We ran DFT (LDA) on TiZrMo4N6 (P3m1) and found that its N(E) within ~0.4 eV of EF is 0.410 states/eV per atom.
When ordered Cd0.25Zn0.75Te (#8) (-1.5% biaxial strain in the (001) plane) is calculated with GLLB-SC, the direction-averaged hole mass mh (harmonic mean) is 0.221 m_0.